Computed values

crystal; space group; system; functional; remark; result
Sc4ZrAg5; P4/mmm; -; SCAN+rVV10; doubtful: it includes the strain energy of another functional's geometry; E_f -0.30 eV/atom
tetragonal strontium molybdate; -; Ga(Mo), 1 of 4 replaced; HSE06; -; "calculated largest spacing between adjacent energy levels near the Fermi level 2.476 eV; calculated electronic gap between occupied and empty levels 0.508 eV; M_tot per cell 3 μ_B; largest local spin magnetic moment μ_spin 0.654 μ_B"
Sc2ZrCoCu2Al3; Amm2; -; r2SCAN+rVV10; -; average DOS within approximately ±0.4 eV of the Fermi level 0.787 states/eV per atom
Cr8N; P42/mnm; (100) surface, 8.2 Å film; r2SCAN; -; work function φ 4.71 eV
L12 Pt3Sn; Pm-3m; Ge(Sn), 1 of 8 replaced; BLYP; doubtful: it includes the strain energy of another functional's geometry; energy of substitution 0.58 eV
HfZrVS6; P312; -; HISS; doubtful: the cells may be in different spin or electronic states, so their differences needn't come from the stated change; net magnetization 0.13 μB per atom
V3Rh7; C2/m; -; r2SCAN; -; shortest interatomic distance d_min 2.564 Å
Cu2Si(10-10) surface; P-62m; film 21.9 angstroms in thickness; r2SCAN; -; "mean nearest-neighbour distance 2.449 Å; slab thickness between the outermost nuclei 20.15 Å; shortest interatomic distance d_min 2.331 Å"
AgBi2S3F(010) surface; P2_1/m; film 3.9 angstroms in thickness; r2SCAN; -; electron affinity χ 3.68 eV
FrRbK2Cl4; P2/m; -; r2SCAN; -; average distance from Cl to its 6 nearest neighbors 3.301 Å
VMoSi4; Cmme; -; PBEsol; -; volume 12.9 Å^3/atom
FeRh3Al2; P4/mmm; Mn(Fe), 1 of 4 replaced; PBEsol; -; energy of substitution -0.23 eV
Ti4VN4; I4/m; Mo substituting for V, 1 in 4; r2SCAN; -; average DOS within approximately ±0.4 eV of the Fermi level 0.404 states/eV per atom
Y2Sc3InN6; Pmm2; V(Sc)^{0} (site 3 of 3), calculated in a cell of 24 atoms; LDA; doubtful: the moment doesn't fit the electron count, so bands are partly filled on this k-mesh; "calculated largest spacing between adjacent energy levels near the Fermi level 0.880 eV; calculated electronic gap between occupied and empty levels 0.000 eV"
TiCo6Al5; Cmmm; -; SOGGA; -; average DOS within approximately ±0.4 eV of the Fermi level 0.611 states/eV per atom
Y2Rh3PdIn2; P3m1; In(Y)^{0} (next to 6 In, 3 Pd and 5 Rh), 32-atom supercell, elemental reference states; r2SCAN; -; formation energy 1.43 eV
Sr3Zn8Ga3; P-1; Zn(i)^{0}, calculated in a cell of 28 atoms; r2SCAN+rVV10; -; average DOS within approximately ±0.4 eV of the Fermi level 0.364 states/eV per atom
CsAuTe2Se; C2/c; (010) surface, 13.2 Å film; PBEsol; -; γ_surf 0.12 J/m2
Pb3S2Se; C2/c; -; r2SCAN; -; calculated direct band gap 0.686 eV
Pd3Ni7(100) surface; C2/m; film 6.4 angstroms in thickness; HSE06; doubtful: it includes the strain energy of another functional's geometry; γ_surf 1.34 J/m2
Mg6Y2Zr; P6/mmm; (11-20) surface, 8.9 Å film; WC; -; average DOS within approximately ±0.2 eV of the Fermi level 1.212 states/eV per atom
K2Hg2AsSb; P3m1; -; r2SCAN; -; E_f -0.45 eV/atom
Zr2ZnAl(100) surface; I4/mmm; film 6.4 angstroms in thickness; HISS; -; average DOS within approximately ±0.2 eV of the Fermi level 0.620 states/eV per atom
CsRbCaH4; Cmcm; -; AK13; doubtful; CBM effective mass 1.50 mₑ